Calculated properties

RPBE predicts that diffusion of the pair of substitutional Cl and a vacancy on Si sites along the Σ3 (112)[1-10] symmetric tilt grain boundary in fluorite CoSi2 (remark: not checked against measurements) has a migration energy along [1-10] of 1.59 eV, a migration energy along [11-1] of 2.49 eV, a migration barrier along the easiest direction, referenced to bulk of -0.01 eV and a migration barrier in the easiest direction minus the bulk's, plus the segregation energy of -1.49 eV.